DFT results

Crystal & Symmetry & Theory & Remark & Result \\
\hline
Pt1 Si1 Sr1 & P2_13 & r²SCAN & - & interband ε2 (3 eV) 12; interband ε2 (5 eV) 4.7 \\
As4 Ca1 Ni6 & P-6m2 & r²SCAN & - & calculated band gap 0.00 eV \\
Al1 Au4 Mg2 Zn1 & R-3m & r²SCAN & - & field gradient Vzz (Mg) 0.02 ×10²¹ V/m²; field gradient Vzz (Zn) 0.23 ×10²¹ V/m²; field gradient's asymmetry (Zn) 0.00; quadrupole coupling size (Zn) 0.666 MHz; highest NQR line (Zn) 0.200 MHz; field gradient Vzz (Al) -0.17 ×10²¹ V/m² \\
Ce1 Hf1 Na2 Te4 & P2/m & r²SCAN+rVV10 & - & volume 30.3 Å³ per atom \\
C7H8CuIN2O2 & P-1 & HSE & - & calculated band gap 2.37 eV \\
Nb2 Ta1 Te8 W1 & Imm2 & r²SCAN+rVV10 & - & volume 27.0 Å³ per atom \\
MgHf2ZrIr4 & R-3m & r²SCAN & - & plasma frequency 4.81 eV; rms Fermi velocity 4.61 ×10⁵ m/s; resistivity times mean free path 11.2 ×10⁻¹⁶ Ω m²; lowest plasma frequency 4.62 eV; highest plasma frequency 4.91 eV; resistivity times mean free path along best axis 10.9 ×10⁻¹⁶ Ω m² \\
Bi1 In5 Sn1 & P4/mmm & r²SCAN & metallic, and in good metals electrons carry most of the heat & bulk over shear modulus 7.07; longitudinal sound speed 2.59 km/s; transverse sound speed 0.89 km/s; mean sound speed 1.02 km/s; Debye temperature 99 K; minimum lattice thermal conductivity 0.26 W/(m K) \\
Ag2 Ba1 Bi2 & P4/nmm & r²SCAN+rVV10 & - & mean Bader charge (Ba) 1.31 e; mean Bader charge (Ag) -0.27 e; mean Bader charge (Bi) -0.39 e \\
Am1 O5 Te1 & P-1 & r²SCAN & - & electrons per atom (filled shells, Am 6d) 1.3; band centre from the valence band top (filled shells, Am 6d) -3.57 eV; electrons per atom (filled shells, Am 5f) 5.8; band centre from the valence band top (filled shells, Am 5f) -1.22 eV; electrons per atom (filled shells, Te 5s) 0.7; band centre from the valence band top (filled shells, Te 5s) -9.97 eV \\
Li1 Se3 Ta1 & C2 & r²SCAN & - & nearest neighbours (Ta–Se) 2.40 Å; nearest neighbours (Li–Se) 2.70 Å \\
C12H22CdCl2N4S2 & P-1 & r²SCAN+rVV10 & - & shear modulus 6.6 GPa; Young's modulus 17.5 GPa; Poisson ratio 0.33; density 1.75 g/cm³; hydrostatic bulk modulus 13.9 GPa; universal anisotropy index 3.0 \\